Computed values

HfZr<sub>4</sub>C<sub>2</sub>P<sub>3</sub> (R-3m, #166) by PBE => electronic DOS in a window of about ±0.2 eV centered on the Fermi energy 0.347 states/eV per atom
TaNbSb2O10 (Pm), -1.2% biaxial strain in the (001) plane by PBEsol => a-axis lattice constant 6.670 Å, b-axis lattice constant 3.778 Å, c lattice constant 7.771 Å, crystal density 5.969 g cm⁻³, ⟨d<sub>NN</sub>⟩ 1.924 Å, minimum first-shell distance around Nb 1.855 Å
Mn3HgSTe3 (P3m1), on the lattice of Mg3HgSTe3 by LDA => net spin moment 1.85 μB per atom
CsTlPb<sub>2</sub>F<sub>6</sub> (R3, #146), (0001) in-plane biaxial strain of -0.5% by PBE0@PBE => calculated energy gap 5.23 eV
Ga3PAsSb (P3m1) by PET-OMat-S (machine-learned potential) => ΔH<sub>f</sub> -0.24 eV/atom
Pb<sub>4</sub>SnS<sub>3</sub>Te<sub>2</sub> (I4mm, #107) by SevenNet-l3i5 (machine-learned potential) => atomic volume 30.3 Å³/atom
MgSiO<sub>3</sub> (C2/m, #12) by PBE0@PBE => calculated energy gap 7.31 eV [observed: MgSiO3 (enstatite, Pbca): band gap = 8.8 eV (300 K, normal-incidence specular reflectance)]
HfSiSe (P4/nmm, #129), (001) in-plane biaxial strain of +2% by PBE+D3(BJ)-ATM+SOC (remark: doubtful) => elastic strain energy 10.33 meV/atom